Calculations on GaRh2Ti [I4/mmm, #139] with PBEsol yield a Voigt-Reuss-Hill Poisson ratio ν_VRH of 0.309, a longitudinal wave speed cL in a polycrystal of 6.003 km s⁻¹, a vt (polycrystal) of 3.159 km s⁻¹ and a Debye characteristic temperature from elastic data of 438.0 K. Calculations on kesterite-type ZnAg2GeS4 with PBEsol (remark: doubtful) yield an εs of 11. Calculations on chalcostibite copper antimony disulphide [Pnma, #62] (+2.4% biaxial (100) strain at constant perpendicular cell length) with PET-OMat-S+D3(BJ) (machine-learned potential) yield a ΔE vs. the undeformed cell of 10.22 meV per atom and an average in-plane stress (tensile positive) of 3.137 GPa. Calculations on ordered Ca0.25Sr0.75S [P4/mmm, #123] with PBEsol yield a B0 of 55 GPa.